First-principles data

With HSE06-D3(BJ)//r2SCAN+rVV10 with a CCSD(T) cluster correction, we obtain for the etch step (*O)3SiF + HF(g) → (*O)2SiF2 + *OH (HF breaking the Si-O back bond; biaxially strained by +2%) on hydroxylated α-cristobalite SiO$_{2}$(101) (4.9 OH/nm², single silanols) (simulation box with 1.70 nm² in-plane area) (remark: not checked against measurements) a reactant adsorption energy (negative if bound) of -0.70 eV and an E(product) − E(separated reactants) of -0.02 eV.
Calculations on the reaction SiF4(g) → SiF3* + F* (dissociative adsorption; the two halves go to the two atoms of one dimer) at whichever two nearby dimer atoms give the lowest path (bare Ge and bare Ge) on clean Ge(001)-2×1 (2.56 nm² cell) with r2SCAN+rVV10 (remark: not checked against measurements) yield an adsorption energy before reaction (negative if bound) of -0.31 eV and an energy of the product relative to the separated reactants of -0.48 eV.
Calculations on the reaction N-H* + VOCl3 → N-VOCl2* + HCl (first ligand exchange) on β-Si3N4(0001) with 6.0 NH2 and 6.0 NH per nm² (1.50 nm² cell) with RPBE//r2SCAN+rVV10 (remark: not checked against measurements) yield an adsorption energy before reaction (negative if bound) of 0.13 eV, a net reaction energy including product desorption, from separated reactants to separated products of 0.13 eV, a ΔE$_{rxn}$ from the separated reactants to the adsorbed products, prior to desorption of 0.41 eV and a ΔE$_{des}$ of the gaseous product of -0.28 eV.
With r2SCAN+rVV10, we obtain for the reaction B(CH3)3(g) → B(CH3)2* + CH3* (dissociative adsorption) at the two atoms of one dimer (bare Si and bare Si) on otherwise Cl-covered Si(001)-2×1 (2.36 nm² cell) (remark: not checked against measurements) a reactant adsorption energy (negative if bound) of -0.38 eV and an energy of reaction from isolated reactants to product of -2.29 eV.